single N adatom on a freestanding 1T-ZrS2 monolayer by dielectric-dependent range-separated hybrid r2SCAN (remark: a further charge may be stable) => lowest-energy charge state for a mid-gap Fermi level 0.00 e, highest accessible stable charge state q 1 e, q_min (stable charge states) -1 e
adsorbed Si3H8 on the Si-terminated (10-12) surface of TaSi2 at a preadsorbed Si coverage of 11.8 atoms nm⁻², slab cell with a surface area of 1.53 nm² by RPBE//rev-vdW-DF2 (remark: the same calculation in rev-vdW-DF2 missed its lab check on clean surfaces; an adsorbed state may be short-lived; it may split as it lands; the clean surface was searched harder than the layer; it binds differently on the clean surface) => adsorption energy relative to that on the clean surface (positive = destabilized) 0.53 eV
hexagonal La2O3 in P-3m1, N on O's site, net spin 2 μB at charge +3 and 1 μB at charge +2 by HISS (remark: one charge is never the lowest (negative U); the host also self-traps holes; such values missed their lab check) => emission FWHM at 0 K for hole capture in charge state +2 0.49 eV
wurtzite-structure AlN containing 4.17 at.% gallium and 4.17 at.% yttrium relative to total cations, σ = 0, Al44Ga2Y2N48 SQS (one configuration), homogeneous P reversal, wurtzite → h-BN-like → inverted wurtzite by r2SCAN+rVV10 => P_s = ΔP/2 along the c axis 131.4 μC/cm2, mean displacement of the anion sublattice relative to the cation sublattice 1.178 Å, effective charge of an anion over its travel -2.97 e